Sr3Pd3Ga2 (Pnma) by r2SCAN meta-GGA -> formation enthalpy -0.72 eV/atom
iridium gallium tin boride (Ir6Ga3Sn2B2) (P-62m) by r2SCAN meta-GGA -> formation enthalpy -0.42 eV/atom